DFT results

β-brass (CuZn) (Pm-3m), (110) surface, 10.3 Å film; DFT-PBE (remark: doubtful); DOS within ~0.2 eV of E_F: 0.325 states/eV per atom
(100) orthorhombic CsCuCl₂Br surface (Cmcm, #63), 7.2 Å thick; DFT-PBE; DOS within ~0.2 eV of E_F: 0.620 states/eV per atom; spin polarization near the Fermi level: -82.47 %; largest on-site spin moment: 0.456 μB
trigonal In₂NP (P3m1, #156); WC; DOS within ~0.2 eV of E_F: 0.130 states/eV per atom
(001) NaCl-type terbium mononitride surface, 4.9 Å thick; WC; DOS within ~0.2 eV of E_F: 4.236 states/eV per atom; spin polarization near the Fermi level: -98.77 %; largest on-site spin moment: 5.931 μB
(001) orthorhombic nickel germanide surface, 5.7 Å thick; optB88-vdW; DOS within ~0.2 eV of E_F: 0.503 states/eV per atom
rock-salt ZrN (Fm-3m), (110) surface, 6.4 Å film; DFT-PBEsol; DOS within ~0.2 eV of E_F: 0.461 states/eV per atom
(101̄0) hexagonal molybdenum monocarbide surface (P6₃/mmc, #194), 7.6 Å thick; DFT-PBE; DOS within ~0.2 eV of E_F: 0.418 states/eV per atom
orthorhombic FeCo₃B₂ (Fmm2, #42); DFT-r2SCAN; DOS within ~0.2 eV of E_F: 0.402 states/eV per atom; spin polarization near the Fermi level: -48.32 %; largest on-site spin moment: 2.641 μB
trigonal vanadium disulfide (P3̄m1, #164), two-dimensional (2D) nanosheet, 1-layer; PBE+D3(BJ); DOS within ~0.2 eV of E_F: 0.781 states/eV per atom
WMoSi₄, (100)-oriented slab, ~8 Å slab cut parallel to {001} of the tetragonal parent structure, with As occupying the outermost Si sites; LDA+SOC; DOS within ~0.2 eV of E_F: 0.703 states/eV per atom
4H-Ag (P63/mmc), (0001) surface, 7.2 Å film; PW91; DOS within ~0.2 eV of E_F: 0.302 states/eV per atom
1T-TiSe2 (P-3m1), sheet, 2 layers; DFT-PBE; DOS within ~0.2 eV of E_F: 0.280 states/eV per atom
rhombohedral Cd₃In (R3̄m, #166); DFT-PBEsol (remark: doubtful: it relaxed to a cell whose proportions differ from the given one's by over 8%); DOS within ~0.2 eV of E_F: 0.366 states/eV per atom; ⟨v_F⟩: 10.79 10⁵ m/s; shear modulus (VRH average): 13.08 GPa; Young's modulus (Voigt–Reuss–Hill average): 36.52 GPa; elastic tensor component C11: 76.50 GPa; elastic tensor component C12: 45.77 GPa
(110) cubic VNiSi surface (F4̄3m, #216), 7.8 Å thick; DFT-PBE (remark: doubtful); DOS within ~0.2 eV of E_F: 0.614 states/eV per atom; largest on-site spin moment: 0.000 μB; spin polarization near the Fermi level: -14.08 %
Mg2PtSi, (10-10) film, about 7 Å thick (on the ordered crystal's own axes), with In for the outermost Mg; AM05; DOS within ~0.2 eV of E_F: 0.434 states/eV per atom
(112̄0) WC-type niobium mononitride surface (P6̄m2, #187), 5.9 Å thick; r2SCAN+SOC; DOS within ~0.2 eV of E_F: 0.607 states/eV per atom
(111) Cu3Au-type VPt₃ surface, 11.3 Å thick; DFT-PBEsol; DOS within ~0.2 eV of E_F: 1.153 states/eV per atom; spin polarization near the Fermi level: 60.37 %; largest on-site spin moment: 1.510 μB
Ba2N (R-3m), (11-20) surface, 7.8 Å film; DFT-PBEsol; DOS within ~0.2 eV of E_F: 0.395 states/eV per atom
(110) tetragonal YInN₂ surface (P4/mmm, #123), 4.8 Å thick; vdW-DF-cx (remark: doubtful); DOS within ~0.2 eV of E_F: 0.105 states/eV per atom
(001) cubic TaAl₁₂ surface (Im3̄, #204), 3.8 Å thick; DFT-PBE; DOS within ~0.2 eV of E_F: 0.727 states/eV per atom
MoP (P-6m2), (11-20) surface, 6.4 Å film; PW91; DOS within ~0.2 eV of E_F: 0.757 states/eV per atom
(010) monoclinic PtPdGeSi surface (P2₁/m, #11), 7.2 Å thick; DFT-r2SCAN; DOS within ~0.2 eV of E_F: 0.414 states/eV per atom
monoclinic Ti₂GeSi₃ (C2, #5); DFT (LDA); DOS within ~0.2 eV of E_F: 0.369 states/eV per atom
rhombohedral ZrTaC₂ (R3̄m, #166); DFT-PBE; DOS within ~0.2 eV of E_F: 0.293 states/eV per atom; ⟨v_F⟩: 7.151 10⁵ m/s